Simulation summary

With HSE06 (partly with r²SCAN force constants) + T-matrix and Boltzmann transport, we obtain for a vacant Be lattice site in alpha-BeO (defect charge -2, concentration 1e20 cm⁻³, carrier-phonon scattering not included) (remark: the same calculation in r2SCAN missed its lab check on dopants that give free carriers; the defect's scattering is probably a little low; a lower structure may have been missed; this charge state may not be the stable one) a mean phonon-defect scattering rate τ⁻¹ at a frequency of 3 THz of 0.89 ns⁻¹, a mean phonon-defect scattering rate τ⁻¹ at a frequency of 4 THz of 3.0 ns⁻¹, a mean phonon-defect scattering rate τ⁻¹ at a frequency of 6 THz of 18 ns⁻¹, a mean phonon-defect scattering rate τ⁻¹ at a frequency of 8 THz of 83 ns⁻¹, a mean phonon-defect scattering rate τ⁻¹ at a frequency of 12 THz of 120 ns⁻¹ and a mean phonon-defect scattering rate τ⁻¹ at a frequency of 16 THz of 110 ns⁻¹. Calculations on a Ga dangling bond with two As and one O back-bond near the Al2O3/cation-terminated In0.5Ga0.5As(001) interface (0.5 Å into the In0.5Ga0.5As from interface 2, the lower cation-terminated (001) face of In0.5Ga0.5As against Al2O3, total charge 0, reaction: Ga-H + H′2 → Ga-H′ + HH′) with hybrid DFT (HSE06) (remark: one path at one site in one model; the reactants have a lower arrangement; not checked against measurements) yield a forward reaction barrier of 0.24 eV and an energy difference between final and initial states, E_f − Ei of -0.53 eV. With transition-state theory on r²SCAN+rVV10, we obtain for the reaction Si-CH3 + H2 → Si-H + CH4 of one molecule with one Si-CH3 bond in organosilicate glass (SiCOH) with one methyl group to each Si (modelled as Si22C22O33H66) (at one 1.84 Å bond picked as typical, with the attacked Si bonded to 3 O and 1 C, and the leaving C to 3 H and 1 Si at angles of 111°, 111° and 111° to the bond) (remark: not checked against measurements; the glass is a bond-switching model; other bonds change too; no tunnelling or back reaction) a log₁₀ A (pre-exponential factor A in s⁻¹, with zero-point correction, 900 °C) of 8.6. Calculations on the gas-phase dissociative ionization e⁻ + ZrS2 → ZrS⁺ + S + 2 e⁻ with CCSD(T)//ωB97X-D3(BJ) (remark: not checked against measurements) yield a thermochemical threshold Eth(0 K) of 12.02 eV. With hybrid DFT (HSE06), we obtain for aluminum on zirconium's site in a stack of monoclinic ZrO2(010) sandwiched between TiN(001) electrodes with 5.5 more oxygen atoms per nm² (in m-ZrO2, 10.8 Å from the outermost atomic plane of the electrode at interface 1, coordinated by 7 O, 9.2×10¹³ cm⁻²) (remark: one site in one model) a q at EF of the electrode of -1 e, a defect-induced gain in Bader electrons of the electrode of -0.39, a shortest bond length of the Al atom, to O of 1.87 Å and a Bader effective charge of the Al atom (negative = electrons gained) of 2.59 e. Calculations on Pt(CH2CHCH2)2 on the Si-terminated PtSi(011) surface (axes b < a < c) with optB88-vdW//rev-vdW-DF2 (remark: the same calculation in rev-vdW-DF2 missed its lab check on binding energies) yield a harmonic free energy of adsorption at 10 Pa and 200 °C of -2.53 eV, a harmonic free energy of adsorption at 10 Pa and 300 °C of -2.25 eV and a harmonic free energy of adsorption at 10 Pa and 400 °C of -1.97 eV. With rev-vdW-DF2 on r²SCAN+rVV10 geometries, we obtain for one He atom in amorphous carbon-doped silicon oxide (SiCOH) with a methyl/Si molar ratio of one third (represented by Si30C10O55H30) (remark: not checked against measurements; the glass is a bond-switching model) an insertion energy at the most favorable site (from the gas phase, negative when bound, median across 5 cells) of -0.05 eV. With PBEsol on r²SCAN geometries, we obtain for one impact of a neutral 5 eV F atom on fluorinated monoclinic HfO2(-111), with 18.3 F per nm² (incident along the normal, on a line that passes 1.14 Å from F 1.0 Å above the top and 1.30 Å from Hf 0.5 Å below the top, slab at 0 K) (remark: not checked against measurements; one trajectory, not a mean) a lasting energy change (of the relaxed slab holding the F and whatever left it, at rest, over the untouched slab and the free projectile) of -1.32 eV. With HSE06 on r²SCAN geometries, we obtain for an In atom (with a share of the trapped electrons; neighbours O at 2.04, 2.11 and 2.16 Å; nearest metal In at 2.84 Å; 3.18 Å from the defect) at interstitial H (charge -1; as a hydroxyl; nearest metals In at 2.6 Å, In at 2.6 Å, In at 2.7 Å, Ga at 2.8 Å and Ga at 2.9 Å) in amorphous In-Ga-O with In:Ga = 3:1 (remark: such values missed their lab check, which had only other elements; a learned potential made the glass; it may ionize in a larger cell; metals trap two of the electrons, and in HSE06 such forms are almost never as stable as charge +1) a ¹¹⁵In nuclear quadrupole coupling constant (C_Q) of 302 MHz and an electric field gradient asymmetry parameter of 0.48. With DFT (r2SCAN), we obtain for vacancy-mediated Ru diffusion in tetragonal Ta4N3 (I4/mmm) (alloy with ordered site occupancy, diffusing atom at a Ta lattice site, forming a pair with a missing Ta atom) a net Bader charge of the Ru atom in the transition state of 0.23 e, a magnetic moment of Ru at the transition state of 0.0 Bohr magnetons, a V_rel (saddle point) of -5.5 Å^3 and a minimum Ru-N distance at the transition state of 2.10 Å. Calculations on the reaction O-H* + Hf(NMe2)4 → O-Hf(NMe2)3* + HNMe2 (Hf(NMe2)4 = tetrakis(dimethylamido)hafnium) at a full inhibitor layer of butanoic acid (bound by nPrCOOH + OH* → C4H7O2* + H2O; 3.4 per nm²), less one molecule per cell, on amorphous SiO2 surface with an OH density of 4.1 nm⁻² (1.45 nm² slab cell, gas phase at 10 Pa) with transition-state theory on rev-vdW-DF2//r²SCAN+rVV10 (remark: not checked against measurements; from a constrained structure, not a true saddle; one patch of a glass that a learned potential made; the slab has a lower form; the true top may be higher; with estimated vibrations) yield a log10 of the rate constant from the adsorbed state in s⁻¹ at 250 °C of 10.6. Calculations on an O atom (bonded to 4 In at 2.11 to 2.47 Å) in amorphous In-Ga oxide (In:Ga = 1:1) (defect-free, quenched sample 1) with LAK on r²SCAN geometries (remark: such values missed their lab check; a learned potential made the glass) yield a nuclear quadrupole coupling constant C_Q of ¹⁷O of -1.25 MHz. With LAK on r²SCAN geometries, we obtain for an O atom (bonded to 2 In and 1 Zn; 3.25 Å from the defect) at an O vacancy (charge 0; the missing O was bonded to 2 In and 1 Zn; nearest metals In at 1.7 Å, Zn at 2.0 Å, In at 2.2 Å, In at 3.1 Å and Zn at 3.8 Å) in amorphous In-Zn oxide (In:Zn = 1:1) (remark: such values missed their lab check; a learned potential made the glass) a nuclear quadrupole coupling constant C_Q of ¹⁷O of 2.42 MHz. Calculations on an O vacancy (charge +1; the missing O was bonded to 2 In and 1 Ga; nearest metals In at 2.0 Å, In at 2.1 Å, Ga at 2.3 Å, Ga at 3.5 Å and In at 3.8 Å) in a-InGaZnO4 model prepared by cooling at 270 K/ps with LAK on r²SCAN geometries (remark: not checked against measurements; a learned potential made the glass; this form is never the stable one in HSE06) yield a second-moment width √M2 of the full In, Ga and H ESR hyperfine envelope of 461.8 mT, a second-moment width √M2 of the full In, Ga and H ESR hyperfine envelope omitting the nucleus with the largest share of M2 of 25.2 mT and a spin PR (fraction of the ~170-atom supercell) of 0.034. With r²SCAN-D4/SMD//B3LYP-D4 with no outer waters, we obtain for the aqueous conversion of [Co(C2H4NO2)2(H2O)2] (octahedral, quartet, ligand bound by 2 amine N and 2 carboxyl O) to [Co(C2H4NO2)2(H2O)] (trigonal bipyramidal, quartet, ligand bound by 2 amine N and 2 carboxyl O) (balanced by liquid water; ligand, in any protonation state: glycinate) (remark: not checked against measurements) a change in standard Gibbs free energy at 25 °C of 5.8 kJ/mol. Calculations on Pca2₁ ZrO2 with 6.25% Al on cation sites, compensated by vacancies on 1.56% of O sites (on a (111) polar-phase template at +1% epitaxial strain, in its own energetically favored orientation, one Zr30Al2O63 quasirandom configuration) with r²SCAN+rVV10 yield an ECN of Al of 5.0, an average first-shell bond length of Al of 1.904 Å, an ECN of Zr of 6.5, an average first-shell bond length of Zr of 2.139 Å, an ECN of O of 3.2 and an average first-shell bond length of O of 2.121 Å. Calculations on the C–I pair (neutral atoms, isolated) (lowest state found, impact parameter b = 0, vs. Ecm) with scalar-relativistic LDA (remark: not checked against measurements) yield a distance of closest approach at 1000 eV of 0.4358 Å and a distance of closest approach at 3000 eV of 0.2757 Å. With r²SCAN-D4//ωB97X-D3(BJ), we obtain for the gas-phase dissociative ionization e⁻ + SiH2(NMe2)2 → SiH(NMe2)2 + H⁺ + 2 e⁻ (remark: not checked against measurements) a thermochemical threshold Eth(0 K) of 17.30 eV. With hybrid DFT (HSE06), we obtain for near-interfacial O_i defect in an a-HfO2/a-SiO2 stack (site in a-HfO2 at 0.3 Å from interface no. 2, bound to 2 O in the +2 state and to 1 Hf plus 1 Si in the -2 state) (remark: one site in one model; the defect moves or rebonds away from this site) an integrated spin density in charge state -1 of 1 Bohr magnetons, a d(O–Si), shortest bond of the O atom, q = -1 of 1.624 Å, an IAO partial charge on O (charge state -1) of -0.86 e and a maximum Hirshfeld spin moment on a single atom (O), charge state -1 of 0.89 Bohr magnetons. With optB88-vdW//rev-vdW-DF2, we obtain for CH2C* dissociation to CHC* + H* on the Al3Sc(111) surface exposing both Al and Sc (remark: the same calculation in rev-vdW-DF2 missed its lab check) a forward activation barrier from the adsorbed reactant of 1.06 eV. With RPBE + harmonic transition-state theory on rescaled r²SCAN geometries and vibrations, we obtain for diffusion of interstitial C in trigonal Al3Ni2 (P-3m1) (along the fastest diffusion direction, in the (001) plane) (remark: not checked against measurements) a log10 of the diffusion coefficient in m²/s at 100 °C of -12.6, a log10 of the diffusion coefficient in m²/s at 400 °C of -9.8, a log10 of the diffusion coefficient in m²/s at 800 °C of -8.5, an Arrhenius activation energy Ea of diffusion at 400 °C of 0.46 eV and a base-10 logarithm of the Arrhenius prefactor for diffusion in m²/s at 400 °C of -6.4. With scalar-relativistic LDA, we obtain for the Ar–Ni pair (neutral atoms, isolated) (lowest state found, impact parameter b = 0, vs. Ecm) (remark: not checked against measurements) a distance of closest approach at 1000 eV of 0.4933 Å and a distance of closest approach at 3000 eV of 0.3294 Å. Calculations on the aqueous conversion of [TiF(OH)4]⁻ (trigonal bipyramidal, singlet) to [TiOF(OH)2(H2O)]⁻ (trigonal bipyramidal, singlet) (balanced by liquid water) with LC-ωPBE-D3(BJ)/SMD//B3LYP-D4 with no outer waters (remark: not checked against measurements) yield a change in standard Gibbs free energy at 25 °C of 6.3 kJ/mol. Calculations on the B–Ba pair (neutral atoms, isolated) (lowest state found, impact parameter b = 0, vs. Ecm) with scalar-relativistic Hartree-Fock (remark: not checked against measurements) yield a distance of closest approach at 1000 eV of 0.4175 Å and a distance of closest approach at 3000 eV of 0.2611 Å.